Relaxed structures from a DFT study of these cases:
- MoF6 adsorbed on a full inhibitor layer of butylphosphonic acid (bound by BuPO3H2 → PC4H10O3* + ½ H2; 5.4 per nm²) on bare W(110)
- the reaction [C4H10O3P]H* + MoF6 → [C4H10O3P]MoF5* + HF at a full inhibitor layer of butylphosphonic acid (bound by BuPO3H2 → PC4H10O3* + ½ H2; 5.4 per nm²) on bare W(110)
- the reaction MoF6 → MoF5* + F* at a full inhibitor layer of butylphosphonic acid (bound by BuPO3H2 → PC4H10O3* + ½ H2; 5.4 per nm²) on bare W(110)
- MoF6 adsorbed on a full inhibitor layer of butylphosphonic acid (bound by BuPO3H2 → PC4H10O3* + ½ H2; 5.4 per nm²), less one molecule per cell, on bare W(110)
- the reaction [C4H9O3P]H* + MoF6 → [C4H9O3P]MoF5* + HF at a full inhibitor layer of butylphosphonic acid (bound by BuPO3H2 → PC4H10O3* + ½ H2; 5.4 per nm²), less one molecule per cell, on bare W(110)

They can include metastable forms and reference structures, such as a clean host or a free molecule. Learned potentials proposed many of the starting structures, and made any amorphous part.

A slab (C32F6H80MoO24P8W84), relaxed in r2SCAN+rVV10 with the first 42 atoms held:
235
Lattice="12.9382 0 0 -5.9863 11.47 0 0 0 32.5" pbc="T T F"
W 3.862 0.273 6
W 11.586 0.819 6
W 6.373 1.365 6
W 1.159 1.912 6
W 8.883 2.458 6
W 3.669 3.004 6
W -1.545 3.55 6
W 6.179 4.096 6
W 0.965 4.643 6
W 8.69 5.189 6
W 3.476 5.735 6
W -1.738 6.281 6
W 5.986 6.827 6
W 0.772 7.374 6
W 8.497 7.92 6
W 3.283 8.466 6
W -1.931 9.012 6
W 5.793 9.558 6
W 0.579 10.104 6
W -4.635 10.651 6
W 3.09 11.197 6
W 0 0 8.235
W 7.724 0.546 8.235
W 2.51 1.092 8.235
W 10.235 1.639 8.235
W 5.021 2.185 8.235
W -0.193 2.731 8.235
W 7.531 3.277 8.235
W 2.317 3.823 8.235
W 10.042 4.37 8.235
W 4.828 4.916 8.235
W -0.386 5.462 8.235
W 7.338 6.008 8.235
W 2.124 6.554 8.235
W -3.09 7.101 8.235
W 4.635 7.647 8.235
W -0.579 8.193 8.235
W 7.145 8.739 8.235
W 1.931 9.285 8.235
W -3.283 9.832 8.235
W 4.441 10.378 8.235
W -0.772 10.924 8.235
W 8.49 7.906 10.44
W -1.925 9.018 10.437
W -4.645 10.654 10.449
W 3.862 0.284 10.467
W 11.586 0.826 10.478
W 6.377 1.371 10.48
W 1.152 1.906 10.47
W 8.901 2.466 10.473
W 3.664 3.014 10.476
W -1.553 3.522 10.459
W 6.181 4.104 10.472
W 0.966 4.641 10.478
W 8.691 5.179 10.473
W 3.477 5.743 10.475
W -1.723 6.272 10.453
W 5.976 6.82 10.471
W 0.787 7.395 10.465
W 3.282 8.464 10.469
W 5.781 9.556 10.479
W 0.575 10.106 10.46
W 3.091 11.203 10.486
W 7.692 0.56 12.627
W 2.326 3.835 12.641
W -0.39 5.442 12.56
W -3.051 7.14 12.603
W 7.129 8.707 12.643
W -3.304 9.819 12.565
W 4.459 10.352 12.645
W 2.531 1.066 12.677
W 10.232 1.637 12.744
W 5.017 2.202 12.675
W -0.199 2.698 12.691
W 7.555 3.288 12.673
W 10.051 4.374 12.69
W 4.839 4.927 12.721
W 7.385 5.994 12.694
W 2.083 6.588 12.665
W 4.615 7.616 12.697
W -0.576 8.193 12.665
W 1.942 9.337 12.684
W -0.803 10.929 12.656
W -5.964 11.469 12.668
O -3.057 7.267 14.748
O 7.087 8.754 14.73
O 10.017 1.403 14.841
O 5.094 2.267 14.801
O -0.055 2.616 14.823
O 7.511 3.208 14.763
O 9.958 4.757 14.772
O 4.976 5.018 14.796
O 7.703 5.996 14.759
O -0.444 8.154 14.765
O 1.852 9.317 14.774
O -3.323 9.792 14.778
O 6.982 11.296 14.795
O 2.71 0.823 14.857
O 1.687 6.806 14.899
O 4.608 7.497 14.876
O -1.057 10.918 14.853
O 2.292 3.648 14.985
H -3.111 8.826 15.017
H 2.87 2.866 15.136
O 4.872 10.019 15.125
H 6.38 0.136 15.245
H 4.523 9.081 15.194
O 7.118 0.804 15.267
H 0.862 5.735 15.311
P 9.156 6.004 15.251
P 0.99 8.173 15.294
P -2.506 11.065 15.326
P 6.496 2.283 15.397
P 6.469 9.983 15.375
P 0.815 3.524 15.641
O 0.26 4.963 15.663
P 4.736 6.21 15.714
H 10.279 3.791 15.783
H 12.334 0.948 15.916
H 2.657 6.292 15.943
P 10.354 1.658 16.286
O 3.417 6.021 16.539
O 10.442 3.177 16.588
O 11.728 1.022 16.696
H 6.711 5.541 16.717
H -1.728 8.923 16.914
C 9.202 5.968 17.039
C 5.963 6.265 17.027
H 6.461 7.234 16.97
C 6.387 2.763 17.119
H 5.871 3.724 17.08
C 0.933 8.322 17.078
H 2.721 9.501 17.062
C 6.832 9.873 17.137
C -2.594 10.886 17.101
H 0.177 9.094 17.247
H 7.563 9.061 17.199
H 8.262 1.054 17.301
H 1.472 1.948 17.251
C 1.033 2.951 17.305
H 8.658 5.066 17.335
H -1.736 5.178 17.268
H 8.611 6.815 17.397
H -5.587 10.791 17.419
H 4.2 0.011 17.518
H 7.405 2.965 17.464
H -1.845 6.901 17.512
H 0.538 7.397 17.512
H -3.378 8.905 17.477
H -3.528 11.332 17.45
C 9.309 1.001 17.582
C -2.429 9.439 17.577
H 4.614 1.756 17.734
H 0.028 2.817 17.715
C -2.36 5.957 17.703
C 2.242 8.776 17.728
H 3.558 11.411 17.681
H 2.856 4.03 17.768
H 2.922 7.927 17.821
H 5.007 8.87 17.775
H 6.088 0.823 18.023
C 5.652 1.831 18.07
C 5.706 9.63 18.14
C 1.858 3.885 18.19
H 1.391 4.876 18.201
H 5.144 10.555 18.261
H 4.789 5.124 18.45
C 5.482 5.969 18.453
H 9.22 2.801 18.751
H 4.905 6.814 18.839
C 9.596 1.78 18.881
H 10.677 1.88 19.032
C -1.948 9.369 19.025
H 1.312 10.24 18.995
H 7.128 4.728 19.061
C 2.022 9.409 19.095
H -1.058 10.001 19.13
C -2.492 5.712 19.205
H -1.621 8.349 19.243
H 7.425 6.429 19.27
H 9.76 4.873 19.369
C 6.655 5.662 19.385
H 6.831 8.282 19.371
H 2.962 9.858 19.422
C 5.652 2.319 19.514
H -0.757 4.456 19.468
C 6.289 9.225 19.488
H 2.577 2.438 19.601
H 5.034 3.219 19.577
C 1.949 3.334 19.604
H -0.422 6.176 19.674
H -2.962 6.579 19.685
H 6.664 2.622 19.796
H 7.029 9.971 19.777
H -3.437 10.764 19.812
H 7.958 0.869 19.948
H 0.962 2.995 19.923
C -1.16 5.391 19.863
H 0.54 8.06 19.939
C -3.006 9.785 20.036
C 8.988 1.184 20.142
H -3.828 9.067 20.057
F -0.074 0.763 20.187
H 4.127 0.948 20.241
H 2.21 7.574 20.228
C 1.54 8.436 20.159
H 3.409 4.803 20.277
H 9.539 0.285 20.426
H 4.489 8.363 20.364
H 5.784 0.394 20.504
C 5.136 1.276 20.493
C 2.471 4.349 20.608
C 5.259 9.104 20.597
H 1.747 5.155 20.749
H 4.767 10.061 20.774
H -1.252 5.272 20.943
C 6.272 5.561 20.854
H 5.574 4.744 21.038
H -2.599 9.844 21.046
H 8.436 3.072 21.058
H 1.503 8.907 21.142
H 5.801 6.481 21.2
C 9.028 2.181 21.291
H 5.096 1.671 21.508
H 10.053 2.502 21.491
H 7.154 5.387 21.473
H 5.733 8.82 21.537
H 2.64 3.882 21.579
F 2.028 1.248 21.722
F -0.222 2.667 21.987
Mo 0.228 0.849 22.065
F -5.318 10.502 22.053
H 8.635 1.747 22.211
F 11.371 0.412 22.347
F 0.541 0.963 23.884

A slab (C32F6H80MoO24P8W84), relaxed in r2SCAN+rVV10 with the first 42 atoms held:
235
Lattice="12.9382 0 0 -5.9863 11.47 0 0 0 32.5" pbc="T T F"
W 3.862 0.273 6
W 11.586 0.819 6
W 6.373 1.365 6
W 1.159 1.912 6
W 8.883 2.458 6
W 3.669 3.004 6
W -1.545 3.55 6
W 6.179 4.096 6
W 0.965 4.643 6
W 8.69 5.189 6
W 3.476 5.735 6
W -1.738 6.281 6
W 5.986 6.827 6
W 0.772 7.374 6
W 8.497 7.92 6
W 3.283 8.466 6
W -1.931 9.012 6
W 5.793 9.558 6
W 0.579 10.104 6
W -4.635 10.651 6
W 3.09 11.197 6
W 0 0 8.235
W 7.724 0.546 8.235
W 2.51 1.092 8.235
W 10.235 1.639 8.235
W 5.021 2.185 8.235
W -0.193 2.731 8.235
W 7.531 3.277 8.235
W 2.317 3.823 8.235
W 10.042 4.37 8.235
W 4.828 4.916 8.235
W -0.386 5.462 8.235
W 7.338 6.008 8.235
W 2.124 6.554 8.235
W -3.09 7.101 8.235
W 4.635 7.647 8.235
W -0.579 8.193 8.235
W 7.145 8.739 8.235
W 1.931 9.285 8.235
W -3.283 9.832 8.235
W 4.441 10.378 8.235
W -0.772 10.924 8.235
W 8.491 7.908 10.44
W -1.922 9.016 10.439
W -4.644 10.652 10.449
W 3.861 0.284 10.468
W 11.582 0.821 10.471
W 6.375 1.372 10.479
W 1.153 1.903 10.461
W 8.898 2.464 10.469
W 3.664 3.014 10.472
W -1.551 3.527 10.46
W 6.179 4.106 10.471
W 0.967 4.64 10.48
W 8.693 5.182 10.472
W 3.477 5.745 10.474
W -1.721 6.274 10.459
W 5.978 6.822 10.471
W 0.783 7.388 10.474
W 3.282 8.467 10.466
W 5.782 9.556 10.479
W 0.575 10.105 10.461
W 3.089 11.203 10.484
W 7.683 0.562 12.629
W 2.32 3.838 12.631
W -0.368 5.424 12.609
W -3.043 7.144 12.606
W -3.304 9.819 12.568
W 4.458 10.352 12.643
W 2.524 1.075 12.679
W 10.219 1.628 12.74
W 5.012 2.206 12.674
W -0.215 2.675 12.656
W 7.553 3.291 12.667
W 10.049 4.369 12.678
W 4.837 4.929 12.719
W 7.394 5.998 12.695
W 2.098 6.597 12.656
W 4.618 7.621 12.696
W -0.569 8.195 12.674
W 7.132 8.71 12.651
W 1.947 9.338 12.683
W -0.808 10.933 12.656
W -5.968 11.467 12.668
O -3.03 7.26 14.75
O 7.086 8.773 14.735
O 2.696 0.845 14.849
O 9.996 1.381 14.835
O 5.094 2.28 14.785
O -0.169 2.626 14.786
O 7.514 3.213 14.751
O 9.969 4.748 14.758
O 4.995 5.027 14.787
O 7.728 6.001 14.755
O -0.43 8.196 14.776
O 1.877 9.339 14.78
O -3.326 9.812 14.78
O 6.968 11.316 14.79
O 4.606 7.502 14.871
O -1.071 10.943 14.851
O 2.139 3.732 14.989
O 1.679 6.835 14.963
H -3.098 8.859 15.031
O 0.031 5.102 15.118
H 0.772 5.905 15.107
O 4.871 10.025 15.137
H 6.362 0.151 15.23
O 7.109 0.811 15.244
H 2.639 2.912 15.201
P 9.182 5.999 15.249
H 4.531 9.083 15.198
P 0.995 8.226 15.324
P -2.517 11.094 15.334
P 6.493 2.293 15.385
P 6.47 10.004 15.384
P 0.594 3.702 15.498
P 4.757 6.217 15.708
H 10.195 3.776 15.764
H 12.302 1.019 15.955
H 2.679 6.289 15.967
P 10.29 1.644 16.29
O 3.449 6.01 16.544
O 10.31 3.167 16.584
O 11.68 1.053 16.72
H 6.734 5.553 16.695
H 6.504 7.252 16.918
H -1.728 8.95 16.866
H 5.897 3.758 17.042
C 9.201 5.969 17.037
C 5.999 6.289 17.004
C 6.382 2.781 17.1
C 0.918 8.427 17.101
H 2.88 9.287 17.091
C 6.848 9.907 17.142
C -2.6 10.913 17.104
H 8.203 0.942 17.249
C 0.601 3.432 17.241
H 7.608 9.121 17.195
H 0.272 9.304 17.215
H 8.63 5.084 17.33
H 8.603 6.832 17.346
H 1.131 2.487 17.412
H -5.602 10.842 17.426
H 4.189 0.047 17.517
H 7.4 2.953 17.455
H -0.438 3.216 17.495
H 1.411 5.448 17.543
H -1.801 6.827 17.5
H 0.379 7.586 17.547
H -3.35 8.921 17.512
H -3.532 11.348 17.472
C 9.239 0.974 17.576
H -1.845 5.073 17.585
C -2.4 9.462 17.562
H 4.569 1.826 17.677
H 3.558 11.409 17.727
C -2.415 5.975 17.807
C 2.258 8.714 17.785
H 5.062 8.839 17.793
H 6.014 0.871 18.038
C 5.597 1.888 18.044
H 2.786 7.78 17.986
C 1.164 4.556 18.122
H 3.235 4.032 18.226
C 5.739 9.62 18.155
H 5.151 10.526 18.291
H 4.82 5.193 18.45
C 5.532 6.017 18.438
H 8.981 2.803 18.694
H 0.381 4.848 18.819
H 4.984 6.879 18.823
C 9.426 1.814 18.856
C 2.384 4.109 18.912
H 1.483 10.4 18.854
H 10.489 1.998 19.03
H 7.169 4.753 19.015
C -1.84 9.386 18.979
H -0.958 10.035 19.042
C 2.095 9.517 19.071
H 7.482 6.449 19.232
H -1.481 8.373 19.159
F 1.24 0.927 19.322
H 2.206 3.107 19.305
C -2.729 6.046 19.304
C 6.709 5.689 19.353
H 6.918 8.293 19.357
H 3.075 9.898 19.361
C 5.558 2.412 19.473
H 5.023 3.364 19.477
H 9.516 5.234 19.549
H -3.279 6.974 19.495
C 6.353 9.221 19.492
H 2.896 6.06 19.704
H 6.573 2.629 19.815
H 7.084 9.978 19.776
H -0.714 6.608 19.919
H -3.258 10.763 19.887
H 7.792 0.922 19.955
H 0.536 8.317 20.006
H 3.853 1.234 20.102
C 8.837 1.205 20.12
F -0.265 2.953 20.138
C 2.676 5.052 20.064
H -3.676 9.071 20.085
C -2.838 9.772 20.056
C -1.531 5.954 20.235
C 1.505 8.756 20.247
F 11.758 0.527 20.269
H -1.143 4.937 20.281
H 9.374 0.288 20.363
C 4.874 1.445 20.425
H 4.604 8.284 20.401
H 5.416 0.495 20.48
H 2.164 7.947 20.564
C 5.346 9.056 20.621
H 3.522 4.714 20.664
H 1.81 5.107 20.728
C 6.363 5.577 20.83
H 4.819 9.991 20.805
Mo 0.351 1.369 20.968
H 5.714 4.725 21.034
H -2.377 9.774 21.045
H 8.413 3.108 21.078
H 1.36 9.418 21.103
H -1.809 6.249 21.249
H 5.855 6.472 21.188
C 8.946 2.175 21.287
H 4.812 1.853 21.435
H 7.269 5.447 21.427
F 1.892 2.255 21.548
H 9.991 2.426 21.483
H 5.851 8.784 21.549
F -5.05 11.222 21.698
H 8.529 1.752 22.202
F -0.57 1.8 22.525

A slab (C32F6H80MoO24P8W84, net moment 0.9 μB), relaxed in r2SCAN+rVV10 with the first 42 atoms held:
235
Lattice="12.9382 0 0 -5.9863 11.47 0 0 0 32.5" pbc="T T F"
W 3.862 0.273 6
W 11.586 0.819 6
W 6.373 1.365 6
W 1.159 1.912 6
W 8.883 2.458 6
W 3.669 3.004 6
W -1.545 3.55 6
W 6.179 4.096 6
W 0.965 4.643 6
W 8.69 5.189 6
W 3.476 5.735 6
W -1.738 6.281 6
W 5.986 6.827 6
W 0.772 7.374 6
W 8.497 7.92 6
W 3.283 8.466 6
W -1.931 9.012 6
W 5.793 9.558 6
W 0.579 10.104 6
W -4.635 10.651 6
W 3.09 11.197 6
W 0 0 8.235
W 7.724 0.546 8.235
W 2.51 1.092 8.235
W 10.235 1.639 8.235
W 5.021 2.185 8.235
W -0.193 2.731 8.235
W 7.531 3.277 8.235
W 2.317 3.823 8.235
W 10.042 4.37 8.235
W 4.828 4.916 8.235
W -0.386 5.462 8.235
W 7.338 6.008 8.235
W 2.124 6.554 8.235
W -3.09 7.101 8.235
W 4.635 7.647 8.235
W -0.579 8.193 8.235
W 7.145 8.739 8.235
W 1.931 9.285 8.235
W -3.283 9.832 8.235
W 4.441 10.378 8.235
W -0.772 10.924 8.235
W 8.49 7.906 10.439
W -1.924 9.017 10.436
W -4.645 10.654 10.448
W 3.862 0.284 10.467
W 11.586 0.826 10.478
W 6.377 1.371 10.48
W 1.152 1.906 10.469
W 8.9 2.465 10.473
W 3.664 3.014 10.475
W -1.553 3.522 10.459
W 6.181 4.104 10.471
W 0.966 4.641 10.478
W 8.691 5.179 10.473
W 3.477 5.743 10.474
W -1.723 6.272 10.454
W 5.976 6.82 10.471
W 0.787 7.395 10.466
W 3.282 8.465 10.469
W 5.781 9.556 10.479
W 0.576 10.106 10.461
W 3.091 11.203 10.487
W 7.689 0.56 12.63
W 2.325 3.834 12.64
W -0.389 5.441 12.562
W -3.051 7.14 12.603
W 7.13 8.707 12.643
W -3.303 9.818 12.564
W 4.46 10.351 12.646
W 2.531 1.066 12.677
W 10.231 1.636 12.746
W 5.016 2.202 12.674
W -0.2 2.696 12.69
W 7.555 3.289 12.672
W 10.05 4.373 12.689
W 4.839 4.927 12.721
W 7.386 5.994 12.693
W 2.084 6.589 12.665
W 4.615 7.616 12.698
W -0.575 8.193 12.666
W 1.943 9.337 12.687
W -0.804 10.929 12.656
W -5.963 11.469 12.668
O -3.055 7.265 14.745
O 7.087 8.757 14.727
O 10.016 1.404 14.837
O 5.095 2.268 14.796
O -0.059 2.612 14.819
O 7.511 3.21 14.76
O 9.957 4.756 14.767
O 4.979 5.019 14.792
O 7.704 5.996 14.755
O -0.442 8.153 14.763
O 1.851 9.316 14.776
O -3.323 9.794 14.772
O 6.984 11.296 14.789
O 2.71 0.824 14.852
O 1.689 6.804 14.895
O 4.614 7.498 14.871
O -1.059 10.92 14.853
O 2.285 3.652 14.98
H -3.112 8.829 15.017
H 2.866 2.876 15.142
O 4.872 10.024 15.115
H 6.385 0.135 15.241
O 7.122 0.805 15.249
H 4.521 9.088 15.192
H 0.858 5.736 15.303
P 9.156 6.003 15.251
P 0.991 8.169 15.297
P -2.508 11.066 15.326
P 6.497 2.283 15.393
P 6.47 9.986 15.375
P 0.806 3.527 15.637
O 0.245 4.965 15.635
P 4.742 6.211 15.712
H 10.273 3.784 15.782
H 12.335 0.963 15.917
H 2.662 6.293 15.937
P 10.349 1.652 16.286
O 3.423 6.025 16.533
O 10.432 3.172 16.588
O 11.724 1.021 16.693
H 6.714 5.537 16.713
H -1.729 8.922 16.896
C 9.204 5.965 17.037
C 5.968 6.262 17.025
H 6.468 7.23 16.971
C 6.385 2.756 17.116
H 5.879 3.722 17.075
C 0.933 8.305 17.081
H 2.74 9.457 17.062
C 6.825 9.876 17.137
C -2.604 10.881 17.099
H 7.565 9.072 17.2
H 8.256 1.046 17.293
H 1.467 1.966 17.261
C 1.025 2.968 17.304
H 8.66 5.063 17.335
H -1.738 5.169 17.27
H 0.176 9.076 17.258
H 8.614 6.813 17.396
H -5.61 10.798 17.431
H -3.544 11.317 17.446
H 4.182 0.008 17.527
H 7.402 2.948 17.469
H -1.839 6.895 17.498
H 0.537 7.377 17.506
H -3.379 8.893 17.46
C 9.303 0.989 17.576
C -2.432 9.43 17.563
H 4.6 1.755 17.701
H 0.022 2.834 17.721
H 2.845 4.063 17.745
C -2.357 5.954 17.699
C 2.243 8.752 17.736
H 3.55 11.398 17.666
H 4.999 8.857 17.755
H 2.909 7.895 17.853
H 6.067 0.82 18.017
C 5.632 1.828 18.055
C 5.695 9.614 18.133
C 1.852 3.914 18.176
H 1.377 4.902 18.186
H 5.132 10.537 18.266
H 4.789 5.118 18.442
C 5.486 5.96 18.449
H 9.246 2.79 18.744
H 4.913 6.806 18.838
C 9.589 1.759 18.88
C -1.951 9.354 19.01
H 1.324 10.255 18.966
H 10.67 1.824 19.052
H 7.126 4.709 19.054
C 2.022 9.417 19.088
H -1.067 9.993 19.121
C -2.488 5.722 19.203
H -1.613 8.335 19.22
H 7.431 6.407 19.27
H 6.823 8.254 19.348
H 9.768 4.882 19.375
C 6.657 5.643 19.38
H 2.966 9.858 19.41
C 5.609 2.318 19.499
H -0.751 4.471 19.483
C 6.279 9.196 19.475
H 2.594 2.484 19.593
H 4.985 3.215 19.552
C 1.955 3.373 19.593
H -0.417 6.196 19.656
H -2.961 6.592 19.675
H 6.615 2.628 19.794
H 7.017 9.941 19.77
H -3.451 10.73 19.81
H 7.904 0.889 19.912
H 0.975 3.023 19.915
C -1.154 5.414 19.861
H 0.524 8.094 19.948
F 0.038 0.745 19.991
H -3.832 9.028 20.03
C -3.014 9.751 20.022
C 8.937 1.181 20.129
H 4.082 0.939 20.207
C 1.521 8.475 20.171
H 3.401 4.862 20.26
H 2.189 7.615 20.277
H 9.462 0.274 20.431
H 4.485 8.318 20.355
H 5.74 0.396 20.493
C 5.087 1.273 20.471
C 2.468 4.398 20.59
C 5.251 9.064 20.585
H 1.735 5.197 20.728
C 6.273 5.54 20.849
H 4.757 10.019 20.767
H -1.242 5.312 20.943
H 8.38 3.074 21.036
H 5.568 4.728 21.03
H -2.611 9.799 21.034
H 1.471 8.976 21.139
H 5.81 6.463 21.199
C 8.975 2.185 21.272
H 5.029 1.669 21.486
H 9.999 2.508 21.468
H 7.153 5.356 21.467
H 5.732 8.782 21.522
H 2.641 3.937 21.563
F 2.017 1.289 21.726
F -0.35 2.669 21.777
Mo 0.196 0.88 21.917
F -5.276 10.553 21.972
F 11.324 0.419 22.056
H 8.586 1.754 22.196
F 0.326 1.04 23.772

A slab (C32F6H80MoO24P8W84), relaxed in r2SCAN+rVV10 with the first 42 atoms held:
235
Lattice="12.9382 0 0 -5.9863 11.47 0 0 0 32.5" pbc="T T F"
W 3.862 0.273 6
W 11.586 0.819 6
W 6.373 1.365 6
W 1.159 1.912 6
W 8.883 2.458 6
W 3.669 3.004 6
W -1.545 3.55 6
W 6.179 4.096 6
W 0.965 4.643 6
W 8.69 5.189 6
W 3.476 5.735 6
W -1.738 6.281 6
W 5.986 6.827 6
W 0.772 7.374 6
W 8.497 7.92 6
W 3.283 8.466 6
W -1.931 9.012 6
W 5.793 9.558 6
W 0.579 10.104 6
W -4.635 10.651 6
W 3.09 11.197 6
W 0 0 8.235
W 7.724 0.546 8.235
W 2.51 1.092 8.235
W 10.235 1.639 8.235
W 5.021 2.185 8.235
W -0.193 2.731 8.235
W 7.531 3.277 8.235
W 2.317 3.823 8.235
W 10.042 4.37 8.235
W 4.828 4.916 8.235
W -0.386 5.462 8.235
W 7.338 6.008 8.235
W 2.124 6.554 8.235
W -3.09 7.101 8.235
W 4.635 7.647 8.235
W -0.579 8.193 8.235
W 7.145 8.739 8.235
W 1.931 9.285 8.235
W -3.283 9.832 8.235
W 4.441 10.378 8.235
W -0.772 10.924 8.235
W 8.486 7.905 10.438
W -1.923 9.019 10.431
W -4.646 10.654 10.444
W 3.865 0.282 10.453
W 11.592 0.834 10.48
W 6.38 1.373 10.461
W 1.151 1.913 10.469
W 8.894 2.46 10.492
W 3.669 3.01 10.466
W -1.551 3.539 10.478
W 6.187 4.095 10.477
W 0.959 4.641 10.479
W 8.686 5.174 10.479
W 3.472 5.736 10.458
W -1.734 6.272 10.466
W 5.977 6.819 10.458
W 0.772 7.376 10.475
W 3.275 8.46 10.467
W 5.786 9.559 10.473
W 0.594 10.108 10.455
W 3.104 11.205 10.477
W -3.303 9.809 12.549
W 2.361 3.825 12.626
W -3.074 7.139 12.608
W -0.572 8.237 12.645
W 7.131 8.709 12.64
W 4.489 10.358 12.631
W -0.788 10.949 12.648
W 7.742 0.54 12.659
W 2.529 1.04 12.652
W 5.005 2.201 12.651
W -0.152 2.71 12.714
W 7.494 3.263 12.746
W 9.994 4.388 12.707
W 4.843 4.936 12.691
W -0.44 5.446 12.675
W 7.36 6 12.679
W 2.068 6.57 12.676
W 4.602 7.614 12.654
W 1.962 9.291 12.679
W -5.963 11.468 12.668
W 10.26 1.67 12.762
F 7.878 0.321 14.611
O 5.075 5.079 14.745
O 7.592 6.045 14.749
O -0.424 8.232 14.731
O 7.124 8.754 14.749
F 2.098 9.342 14.747
O -1.067 10.963 14.697
O 2.672 0.748 14.786
O 10.146 1.755 14.849
O 4.834 2.4 14.806
O 0.252 2.518 14.783
O 2.591 3.466 14.834
O 9.766 4.731 14.794
O 1.709 6.754 14.783
O -3.106 7.241 14.791
O 4.483 7.499 14.794
O -3.302 9.758 14.769
O 6.951 11.313 14.824
O 7.231 3.201 14.893
O -0.564 5.75 14.878
H 3.515 2.992 14.967
H -3.115 8.789 15.014
H 4.566 9.002 15.119
O 4.9 9.958 15.062
P 9.031 6.013 15.263
P 0.27 6.998 15.291
P -2.471 11.043 15.262
P 6.473 9.974 15.372
H 7.006 0.707 15.59
P 4.634 6.229 15.647
P 6.089 2.594 15.7
P 1.302 3.101 15.691
H 10.739 4.146 15.694
H 0.094 4.844 15.706
H 2.543 6.021 15.765
H 12.242 0.864 15.972
P 10.569 2.111 16.247
O 6.5 1.222 16.296
O -1.726 3.524 16.349
O 0.823 4.411 16.311
O 3.328 5.776 16.354
F 0.225 10.185 16.663
F 3.22 11.066 16.688
O 11.694 1.144 16.757
Mo 1.964 9.694 16.782
H 1.369 1.131 16.921
H 6.533 5.848 16.91
H 6.152 7.524 16.865
H -1.715 8.887 16.853
C 5.714 6.542 17.037
C -2.415 10.902 17.047
C 1.751 2.13 17.114
H 2.841 2.056 17.137
H 4.714 3.969 17.102
C 8.91 5.977 17.062
C 0.302 7.225 17.105
F 3.151 8.31 17.094
C 6.802 9.946 17.162
H 8.78 3.108 17.337
C 5.621 3.385 17.262
H 8.299 5.092 17.267
H 8.287 6.838 17.318
H -0.756 7.353 17.326
H 7.465 9.092 17.329
H 8.588 1.364 17.4
H 0.658 8.24 17.361
H -5.535 10.84 17.352
H -1.514 11.437 17.351
C 9.306 2.164 17.514
H 6.414 4.086 17.525
H -3.345 9.009 17.486
C -2.345 9.455 17.535
H -3.273 11.4 17.485
H -2.103 5.182 17.681
H 1.848 5.882 17.847
H 4.878 10.65 17.793
H -2.298 6.918 17.869
C -2.806 5.963 17.971
H 5.117 8.953 18.063
C 5.611 9.92 18.118
H 4.64 1.695 18.209
C 0.922 6.33 18.188
C 5.441 2.404 18.432
C 1.21 2.676 18.435
H 0.128 2.811 18.357
H 0.235 5.509 18.401
C 5.121 6.433 18.443
H 6.343 1.801 18.542
H 1.634 3.665 18.629
H 4.6 5.482 18.561
H 4.362 7.199 18.601
F 1.897 10.166 18.67
C 9.919 2.144 18.917
H 10.573 1.273 19.017
C -1.808 9.359 18.959
H -0.827 9.844 19.006
H 10.552 3.026 19.066
H -1.638 8.307 19.202
H 1.196 0.726 19.326
H 6.931 5.723 19.349
H 6.789 7.461 19.332
H 1.971 7.877 19.256
C 9.735 5.78 19.435
H 9.095 4.894 19.524
C 6.217 6.54 19.496
C 1.223 7.109 19.467
C 1.539 1.735 19.581
C 5.96 10.216 19.571
H 6.377 11.227 19.644
H 2.627 1.668 19.685
H 4.158 3.592 19.705
H 8.119 2.888 19.839
C 5.132 3.089 19.756
H 9.121 6.63 19.755
H 0.342 7.657 19.814
H 8.29 1.141 19.87
H 5.872 3.874 19.936
H 6.739 9.537 19.937
H -2.887 11.019 19.859
C 8.844 2.078 19.995
H -3.732 9.477 19.957
C -2.744 9.948 20.004
H -1.401 4.764 20.094
H 3.958 10.833 20.132
H 2.608 5.631 20.236
H -1.36 6.507 20.328
H 4.251 9.131 20.349
C -2.009 5.631 20.366
C 4.717 10.114 20.446
C 1.725 6.186 20.568
H 4.445 1.29 20.77
H -0.167 2.242 20.814
C 5.154 2.108 20.922
C 0.921 2.165 20.901
H 0.962 5.456 20.851
C 5.696 6.509 20.926
H 6.144 1.66 21.03
H -2.352 9.803 21.012
H 5.118 5.602 21.117
H 5.042 7.359 21.127
H 1.299 3.142 21.211
C 9.423 2.169 21.399
H -2.327 5.503 21.403
H 9.947 3.116 21.547
H 2.004 6.745 21.464
H 4.945 10.281 21.501
H 10.139 1.363 21.577
H 6.516 6.54 21.648
H 1.142 1.452 21.698
H 4.899 2.599 21.863
H 8.644 2.095 22.161
